{"compound": "dissociation of adsorbed AlH3Br into adsorbed AlH3 and Br on Mo(110)", "method": "harmonic transition-state theory on rev-vdW-DF2", "remark": "this method missed its lab check on barriers; no saddle, as the path falls straight to the products; further bonds break past the saddle", "log10 of the backward rate constant in s⁻¹ (300 °C, per site at unit coverages)": 9.5}
{"compound": "amorphous multicomponent oxide with In, Ga and Zn cations in a mole ratio of 4:1:1", "system": "In atom (neighbours O at 2.04, 2.07, 2.13 and 2.15 Å; nearest metal Zn at 3.14 Å; 2.51 Å from the defect) at an O vacancy holding one H (charge 0; as H on metal; the missing O was bonded to 1 In and 2 Ga; nearest metals In at 1.9 Å, Zn at 2.0 Å, In at 2.4 Å, In at 2.5 Å and Ga at 3.4 Å)", "method": "HSE06 on r2SCAN geometries", "remark": "a learned potential made the glass; the structure isn't a minimum in HSE06; this form is never the stable one in HSE06", "net s spin on the atom (in its PAW sphere) [electrons]": -0.001, "net p spin on the atom (in its PAW sphere) [electrons]": 0.000, "net d spin on the atom (in its PAW sphere) [electrons]": 0.004}
{"compound": "amorphous Si3N4 with surface densities of 4.3 NH2 and 4.3 NH per nm²", "system": "reaction [C7H5O2]* + Ru(EtCp)2 → EtCp* + [C7H5O2]Ru(EtCp) (Ru(EtCp)2 = bis(ethylcyclopentadienyl)ruthenium) at a full inhibitor layer of benzoic acid (bound by PhCOOH + NH2* → C7H5O2* + NH3; 4.3 per nm²), less one molecule per cell,, 1.16 nm² supercell, gas pressure 10 Pa", "method": "transition-state theory on optB88-vdW//r2SCAN+rVV10", "remark": "not checked against measurements; from a constrained structure, not a true saddle; its edge-sharing tetrahedra may be unusually reactive; one patch of a glass that a learned potential made; the slab has a lower form; with estimated vibrations", "log10 of the rate constant of the reaction from the adsorbed state in s⁻¹ (250 °C)": -52.8}
{"compound": "clean W(110)", "system": "tetrakis(dimethylamido)titanium adsorbed, 1.13 nm² supercell, gas pressure 10 Pa", "method": "transition-state theory on optB88-vdW//r2SCAN+rVV10", "remark": "not checked against measurements", "log10 of the equilibrium fractional coverage by the intact molecule, ignoring reactions (250 °C)": 0.0}
{"compound": "added Ga atom in a-Si3N4", "system": "q = +1, EF = Eg/2 above the VBM, average of the lowest-energy sites of all cells", "method": "PBEsol on r2SCAN geometries", "remark": "not checked against measurements; a learned potential made the glass; the guest binds to a flaw of the glass in some cells; the glass settled further in some cells", "solution energy (against bulk Ga) [eV]": 0.86, "solution energy (against a free Ga atom) [eV]": -2.20}
{"compound": "Ba(H2O)9²⁺ (aq)", "system": "capped square antiprismatic, singlet", "method": "ωB97M-V/SMD//B3LYP-D4 with 12 explicit outer waters", "mean total intrinsic atomic orbital charge on the outer waters [e]": 0.43}
{"compound": "gaseous PtO3", "system": "name: platinum trioxide", "method": "B2GP-PLYP-D3(BJ)//ωB97X-D3(BJ)", "remark": "this method's mean absolute error is over its lab check's limit; the double hybrid and the other functionals disagree", "adiabatic ionization energy [eV]": 11.86}
{"compound": "Si nitride Si-N scission by HF (SiF3-NH2 cluster, aqueous phase)", "system": "3 additional explicit H₂O, etchant at 1 mol L⁻¹, associative reaction path", "method": "r2SCAN-D4/SMD//B3LYP-D4", "remark": "this method missed its lab check", "Gibbs energy of the fourth transition state relative to the separated reactants (Si-N breaks and 3 H transfers, 25 °C) [kJ/mol]": -15.1, "Gibbs energy of the product complex relative to the separated reactants (25 °C) [kJ/mol]": -98.4}
{"compound": "Ru(0001)-(2×2) with 0.25 ML of O in hcp sites", "system": "surface Ru atom (bonded to O and 9 Ru, and to C of the adsorbate; 1.0 Å below the adsorbate-free surface's top heavy atom) beside intact adsorbed AlMe3, adsorbed at a surface density of 0.99 × 10¹⁴ per cm²", "method": "r2SCAN+rVV10", "remark": "partly dissociated, with a bond stretched by over 18%; at best metastable, as a reacted form is lower", "bond length Ru-O [Å]": 2.15, "shortest bond length Ru-Ru [Å]": 2.55, "longest bond length Ru-Ru [Å]": 2.93, "bond length Ru-C (to the adsorbate) [Å]": 2.22}
{"compound": "α-In2Se3 bilayer with outward-facing fourfold-coordinated sides along the AbBcA BaCcB → AbBcA CbAaC sliding path", "system": "biaxially strained by +2%, stacking written from the bottom layer up, anion sites capitalized", "method": "LDA", "remark": "not checked against measurements; a change to the β form may be easier than sliding", "sliding barrier [meV per unit cell]": 29.27, "sliding barrier per area [meV/Å²]": 2.049}
{"compound": "atomic O adsorbed on bare Ge(111), with adatoms and rest atoms (2×2)", "system": "adsorbate surface density 0.60 × 10¹⁸ m⁻²", "method": "r2SCAN+rVV10", "remark": "this method missed its lab check", "adsorption energy (negative if bound) [eV]": -5.47, "adsorption energy (against half a free O2 molecule) [eV]": -2.63}
{"compound": "the gas-phase reaction SnH2(thf) → SnH2 + THF", "system": "thf: tetrahydrofuran", "method": "a collision-limit estimate on r2SCAN-D4//PBE0-D3(BJ)", "remark": "not checked against measurements", "log10 of an upper bound on the high-pressure rate constant in s⁻¹ (200 °C)": 8.5, "log10 of an upper bound on the high-pressure rate constant in s⁻¹ (300 °C)": 9.9, "log10 of an upper bound on the high-pressure rate constant in s⁻¹ (400 °C)": 10.9}
{"compound": "gas-phase electron-impact dissociative ionization HfOBr + e⁻ → O⁺ + HfBr + 2e⁻", "method": "r2SCAN-D4//ωB97X-D3(BJ)", "remark": "not checked against measurements", "thermochemical threshold energy at 0 K [eV]": 21.62}
{"compound": "amorphous InGaZnO4", "system": "O atom (bonded to 2 In and 1 Zn; 2.94 Å from the defect) at an O vacancy (charge 0; the missing O was bonded to 1 In, 1 Ga and 2 Zn; nearest metals In at 1.7 Å, Ga at 1.7 Å, Zn at 2.4 Å, Zn at 2.8 Å and In at 3.6 Å)", "method": "r2SCAN", "remark": "such values missed their lab check; a learned potential made the glass", "quadrupole coupling C_Q of ¹⁷O [MHz]": 3.93, "field-gradient asymmetry η": 0.29}
{"compound": "the gas-phase dissociation SiH3(Me-amd) → SiH3 + Me-amd", "system": "Me-amd: N,N'-dimethylacetamidinato", "method": "ωB97M-V//ωB97X-D3(BJ)", "remark": "not checked against measurements", "bond dissociation energy at 0 K [eV]": 3.95}
{"compound": "the reaction Al(acac)(CH3)2* → Al(CH3)2* + acac* on Rh(211)", "system": "acac: acetylacetonate", "method": "harmonic transition-state theory on r2SCAN+rVV10//rev-vdW-DF2", "remark": "the same calculation in rev-vdW-DF2 missed its lab check on barriers; only an estimate, as no saddle converged; the slab's lower magnetic state isn't used", "log10 of the forward rate constant in s⁻¹ (200 °C)": 4.5, "log10 of the forward rate constant in s⁻¹ (300 °C)": 5.8, "log10 of the forward rate constant in s⁻¹ (400 °C)": 6.7, "log10 of the backward rate constant in s⁻¹ (300 °C, per site at unit coverages)": 4.2, "log10 of the reaction probability per collision from the gas (300 °C)": 0.0}
{"compound": "GaN", "space_group": "No. 186", "system": "I1 stacking fault on (0001), image separation of 49 Å", "method": "TASK on r2SCAN geometries", "remark": "not checked against measurements", "theoretical band gap without the fault [eV]": 3.110}
{"compound": "HF + SiH(SiH3)2(OSiH3) → SiHF(SiH3)(OSiH3) + SiH4 (in water)", "system": "undissociated solutes at 1 mol L⁻¹ in pure water, no explicit solvent molecules", "method": "DLPNO-CCSD(T)/CBS//B3LYP-D4 plus ωB97M-V/SMD solvation", "remark": "checked against only a few measurements; the continuum hydrates HF too weakly", "Gibbs energy of reaction at 25 °C [kJ/mol]": -136.1}
{"compound": "layered hexagonal (held flat) Al0.67Sc0.33N with La on 4.17% of the cation sites", "system": "stress-free, one quasi-random Al30Sc16La2N48 cell", "method": "HSE06 on r2SCAN+rVV10 geometries", "remark": "this method missed its lab check", "theoretical band gap (counting any defect levels) [eV]": 2.5}
{"compound": "O on S's site in free-standing monolayer GeS (puckered)", "method": "rev-vdW-DF2", "remark": "such values missed their lab check", "transition level above valence band (0/-1) [eV]": 2.05, "transition level below conduction band (0/-1) [eV]": -0.39, "transition level relative to the vacuum level (0/-1) [eV]": -3.11}
{"compound": "clean Cu(111)", "system": "reaction HfCp(NMe2)3 → C11H22HfN3* + H* (by C-H scission; HfCp(NMe2)3 = (cyclopentadienyl)tris(dimethylamido)hafnium) at a full inhibitor layer of 2,2,6,6-tetramethyl-3,5-heptanedione (enol) (bound by Hthd → C11H19O2* + ½ H2; 1.3 per nm²), 1.48 nm² supercell, gas pressure 10 Pa", "method": "transition-state theory on rev-vdW-DF2//r2SCAN+rVV10", "remark": "not checked against measurements; a product has no bond to the surface, and might desorb; assumes that the H is carried off; the inhibitors move aside, over an unknown barrier; with estimated vibrations", "log10 of the net rate per site in s⁻¹, ignoring competing reactions (150 °C)": -5.3, "log10 of the net rate per site in s⁻¹, ignoring competing reactions (250 °C)": -4.8, "log10 of the net rate per site in s⁻¹, ignoring competing reactions (350 °C)": -4.5}
{"compound": "otherwise H-saturated Si(110)", "system": "reaction GeCl2(g) → GeCl2* (addition to dangling bonds; the Ge atom bridges the two sites) at two bonded surface atoms (bare Si and bare Si), A = 1.25 nm² per surface cell", "method": "transition-state theory on HSE06-D3(BJ)//r2SCAN+rVV10 with a CCSD(T) cluster correction", "remark": "r2SCAN+rVV10 missed its lab check on barriers; a barrierless path may exist; a lower path may exist", "log10 of the rate of crossing the barrier in s⁻¹ (from the gas at 1 Torr, per free site, 800 °C)": 4.3, "log10 of the rate of crossing the barrier in s⁻¹ (from the gas at 1 Torr, per free site, 1000 °C)": 3.9, "log10 of the rate constant of crossing the barrier in s⁻¹ (from the adsorbed state, 400 °C)": 11.5, "log10 of the rate constant of crossing the barrier in s⁻¹ (from the adsorbed state, 600 °C)": 11.7, "log10 of the rate constant of crossing the barrier in s⁻¹ (from the adsorbed state, 800 °C)": 11.8, "log10 of the rate constant of crossing the barrier in s⁻¹ (from the adsorbed state, 1000 °C)": 11.9}
{"compound": "amorphous SiO2 between Mo(110) electrodes with 1.8 more O per nm²", "system": "Si atom (bonded to 2 O at 1.66 to 1.70 Å and 3 Mo at 2.63 to 2.80 Å; 3.3 Å from the defect's centre; 2.4 Å into the amorphous SiO2 from the electrode's outer plane) at Cl on O's site (2.0 Å into the amorphous SiO2 from the electrode's outer plane) in a stack", "method": "PBEsol ΔSCF on r2SCAN geometries", "remark": "atoms' shifts narrowly missed their lab check; one small model of the interface; the stack has a lower, rebuilt form; includes a wider rearrangement of the stack; atoms move off their sites; the shift's zero is unsure by a few tenths of an eV; the frozen core made Si's shifts 12% too large in test molecules", "core-level Si 2p binding-energy shift (relative to the mean line 3 to 5.5 Å from the metal in the amorphous SiO2 without the defect) [eV]": -2.69, "initial-state part of the Si 2p shift (relative to the mean line 3 to 5.5 Å from the metal in the amorphous SiO2 without the defect) [eV]": -0.68, "final-state (screening) part of the Si 2p shift (relative to the mean line 3 to 5.5 Å from the metal in the amorphous SiO2 without the defect) [eV]": -2.01}
{"compound": "the gas-phase dissociative electron attachment e⁻ + C3F3 → CF2 + C2F⁻", "system": "parent molecule: trifluoropropargyl radical", "method": "ωB97M-V//ωB97X-D3(BJ)", "remark": "not checked against measurements", "thermochemical threshold energy at 0 K [eV]": 0.78}
{"compound": "freestanding ZrO2 membrane with (101) faces and 8 cation layers, derived from the polar oIII polymorph (Pca2_1)", "system": "polar along c, each face carrying 5 H2O per 37 Å² surface cell", "method": "PBEsol on r2SCAN+rVV10 geometries", "remark": "the same calculation in r2SCAN+rVV10 missed its lab check; includes the effect of the field from its faces' net charge; it may have no barrier to the lower form; only metastable", "energy change from the bare film (per H2O taken up, negative if favorable) [eV]": -1.118}
{"compound": "the reaction CH3C(CH3)N* → CH3CN* + CH3* on N/Ti-terminated TiN(100)", "method": "harmonic transition-state theory on rev-vdW-DF2", "remark": "this method missed its lab check on barriers", "log10 of the forward rate constant in s⁻¹ (200 °C)": -2.0, "log10 of the forward rate constant in s⁻¹ (300 °C)": 0.6, "log10 of the forward rate constant in s⁻¹ (400 °C)": 2.4, "log10 of the backward rate constant in s⁻¹ (300 °C, per site at unit coverages)": 5.3}
{"compound": "a single Mo adatom on Ag(111)", "system": "unreacted with the surface", "method": "RPBE", "remark": "the same calculation in r2SCAN+rVV10 missed its lab check", "binding energy against the free atom (positive if bound) [eV]": 1.44}
{"compound": "gas-phase reaction CoCp(CO) + Si(OH)(NH2)3 → CoH(OSi(NH2)3)Cp(CO)", "system": "second reactant: a molecular model of a silanol on nitride; surface modeled: silicon nitride", "method": "ωB97X-D3(BJ)", "reaction entropy at 298 K and 1 bar [J/(mol K)]": -203.0, "zero-point contribution to the reaction enthalpy [kJ/mol]": 1.9}
{"compound": "P_Se adjacent to V_Se in the same Se plane, free-standing 2H-WSe2 single layer", "method": "r2SCAN+rVV10", "remark": "depends on the cell's size; such values missed their lab check", "transition level above valence band (+1/0) [eV]": -0.29, "transition level below conduction band (+1/0) [eV]": 1.99, "transition level relative to the vacuum level (+1/0) [eV]": -5.63}
{"compound": "aqueous complexation reaction [Co(NH3)5(H2O)]3+ + NH3 = [Co(NH3)6]3+ + H2O", "method": "PBE0-D3(BJ)/SMD//B3LYP-D4 with no outer waters", "remark": "the same calculation in ωB97M-V/SMD missed its lab check; the method's mean absolute error on like measurements is 8.8 log units", "log10 of the binding constant at 25 °C": 9.0}
{"compound": "LaRh6Ge4", "space_group": "No. 187", "system": "r2SCAN-relaxed structure", "method": "HSE06", "ballistic conductance per area (across the (0001) plane) [×10¹⁵ S/m²]": 0.393, "ballistic conductance per area (across the (10-10) plane) [×10¹⁵ S/m²]": 0.272, "ballistic conductance per area (across the (11-20) plane) [×10¹⁵ S/m²]": 0.275, "ballistic conductance per area (across the (10-11) plane) [×10¹⁵ S/m²]": 0.353}
{"compound": "an isolated pair of neutral Ca and Ga atoms", "system": "lowest electronic state found, spin-unrestricted", "method": "scalar-relativistic r2SCAN", "expectation value of S² (1.8 Å apart)": 3.76, "expectation value of S² (2 Å apart)": 3.75, "expectation value of S² (2.2 Å apart)": 3.75, "expectation value of S² (2.4 Å apart)": 3.75, "expectation value of S² (2.6 Å apart)": 3.75}